When decomposition of adsorbed CH₂NH₂ to adsorbed CH₂ and adsorbed NH₂ on Al/Sc-terminated Al₃Sc(111) is calculated with harmonic transition-state theory on rev-vdW-DF2 (remark: this method missed its lab check on barriers), the log10 of the forward rate coefficient in s⁻¹ at 200 °C is 1.8, the log10 of the forward rate coefficient in s⁻¹ at 300 °C is 3.8, the log10 of the forward rate coefficient in s⁻¹ at 400 °C is 5.2 and the log10 of the site-normalized backward rate constant in s⁻¹ at unit coverages, 300 °C is -6.2.

When the gas-phase dissociative ionization e⁻ + Ru(CO)2(PH3) → Ru(CO)2⁺ + PH3 + 2 e⁻ is calculated with PBE0-D3(BJ)//ωB97X-D3(BJ) (remark: not checked against measurements), the thermodynamic threshold (T = 0 K) is 8.90 eV.

We ran r²SCAN-D4//ωB97X-D3(BJ) on gaseous Mo(NH2)3⁺ (triplet, cation of: triamidomolybdenum) (remark: the singlet is spin-contaminated, so the true gap is probably about twice this) and found that its electronic energy difference (singlet minus triplet) is 0.31 eV.

When wurtzite GaN with Gd on 50% of the cation sites (stress-free, one quasi-random Ga24Gd24N48 cell, uniform polarization reversal through the layered hexagonal structure) is calculated with r2SCAN (remark: not checked against measurements), the energy barrier to polarisation reversal, ΔE_b is 177.1 meV per formula unit and the energy of the switched state referenced to the as-built state, dopants staying on the same sites is 13.4 meV per formula unit.